First-principles data

compound  case  method  remark  result
MFM capacitor at 0 V (ferroelectric: tetragonal P4mm PbTiO3 (001), both electrodes: Cr (001))  16 cation planes thick, ending in TiO2 below and PbO above, bcc Cr strained to fit the film, abrupt single-domain model  r2SCAN+rVV10  not checked against measurements; carriers spilled into the film in r2SCAN+rVV10, so barriers and fields reflect a pinned band edge, not the interface; sensitive to the k-mesh  up-minus-down polarization difference in n-type SBH, averaged over both electrodes 0.25 eV
(001)-oriented ferroelectric PbZr0.5Ti0.5O3 film (P4mm) sandwiched between short-circuited TiN(001) electrodes  16 cation planes thick, ending in (Zr,Ti)O2 below and PbO above, ordered alloy, rock-salt TiN strained to fit the film, abrupt single-domain model  r2SCAN+rVV10  not checked against measurements; the electrode is strained by up to 5.5%; sensitive to spin; carriers spilled into the film in r2SCAN+rVV10, so barriers and fields reflect a pinned band edge, not the interface; electrons in the film probably pin an interface's barrier  up-minus-down polarization difference in n-type SBH, averaged over both electrodes 0.49 eV
a shorted capacitor of tetragonal (P4mm) PbZr0.5Ti0.5O3 (001) between Cr(001) electrodes  16 cation planes thick, ending in (Zr,Ti)O2 below and PbO above, ordered alloy, bcc Cr strained to fit the film, abrupt single-domain model  PBEsol on r2SCAN+rVV10 geometries  not checked against measurements; sensitive to spin; a band edge may be pinned at the Fermi level; carriers spilled into the film in r2SCAN+rVV10, so barriers and fields reflect a pinned band edge, not the interface; electrons in the film probably pin an interface's barrier  up-minus-down polarization difference in n-type SBH, averaged over both electrodes 0.27 eV
orthorhombic (Pca2_1) ZrO2(111) ferroelectric capacitor with Ru(0001) electrodes at zero bias  6 cation planes thick, hcp Ru strained to fit the film, abrupt single-domain model, polarization counted from cubic fluorite, with 1/2 F added for each outermost cation at its top interface  r2SCAN+rVV10  not checked against measurements; rough, as the potential in the film isn't linear  up-minus-down polarization difference in n-type SBH, averaged over both electrodes 0.06 eV
orthorhombic (Pca2_1) ZrO2(001) ferroelectric capacitor with Mo(110) electrodes at zero bias  8 cation planes thick, bcc Mo strained to fit the film, abrupt single-domain model, polarization counted from cubic fluorite, with 1 O removed for each outermost cation at its top interface  TASK on r2SCAN+rVV10 geometries  not checked against measurements  up-minus-down polarization difference in n-type SBH, averaged over both electrodes -0.54 eV
orthorhombic (Pca2_1) ZrO2(001) ferroelectric capacitor with W(110) electrodes at zero bias  8 cation planes thick, bcc W strained to fit the film, abrupt single-domain model, polarization counted from cubic fluorite, with 1/2 N added for each outermost cation at its top interface  TASK on r2SCAN+rVV10 geometries  not checked against measurements  up-minus-down polarization difference in n-type SBH, averaged over both electrodes -0.22 eV
orthorhombic (Pca2_1) Hf0.5Zr0.5O2(001) ferroelectric capacitor with W(110) electrodes at zero bias  8 cation planes thick, ordered alloy, bcc W strained to fit the film, abrupt single-domain model, polarization counted from cubic fluorite, with Zr in place of all the outermost cations at its top interface  LDA on r2SCAN+rVV10 geometries  not checked against measurements  up-minus-down polarization difference in n-type SBH, averaged over both electrodes 0.01 eV; energy difference between polarization states (up minus down) -0.02 J/m^2
TiN/o-Hf0.5Zr0.5O2/TiN stack in short circuit ((001)-oriented Pca2_1 film, Ti-terminated (111) electrodes)  8 cation planes thick, ordered alloy, rock-salt TiN strained to fit the film, abrupt single-domain model, polarization counted from cubic fluorite, with Zr in place of all the outermost cations at its top interface  r2SCAN+rVV10  not checked against measurements; electrons in the film probably pin an interface's barrier  up-minus-down polarization difference in n-type SBH, averaged over both electrodes -0.09 eV